Calculations on Cu substituting for Al at the Σ9 (221)[1-10] symmetric tilt grain boundary in CsCl-type RuAl (one solute per 0.80 nm² of GB, occupying the most loosely packed Al site) with DFT (r2SCAN) (remark: not checked against measurements) yield a segregation energy relative to a substitutional site in bulk RuAl (negative = favorable segregation) of -0.28 eV.

With PBEsol (partly with r2SCAN force constants) + T-matrix and Boltzmann transport, we obtain for a fluorine-on-phosphorus substitution (F_P) in zinc-blende BP (charge state +1, 1 unpaired electron, off-center F, free-carrier scattering neglected) (remark: the same calculation in r2SCAN missed its lab check on dopants that give free carriers; leaves out scattering by the defect's spin or reorientation; from a small supercell, whose images affect the defect strongly) a lattice thermal conductivity κL (300 K, 1e17 defects/cm³) of 490 W/m·K, a lattice thermal conductivity κL (300 K, 1e18 defects/cm³) of 454 W/m·K, a phonon contribution to the thermal conductivity at room temperature with 1 × 10¹⁹ defects per cm³ of 312 W/m·K and a lattice thermal conductivity at room temperature for a defect concentration of 1 × 10²⁰ cm⁻³ of 128 W/m·K.